With SG4, we obtain for Zr2RuRh [Fm-3m] an atomic volume of 17.1 Å³/atom.
With SevenNet-0 (machine-learned potential), we obtain for Mn$_{3}$FeAl$_{4}$ [P4/mmm, No. 123] (under biaxial strain of -1.5% in the (110) plane) (remark: without LO-TO splitting) a top zone-centre optical mode of 344 cm^-1.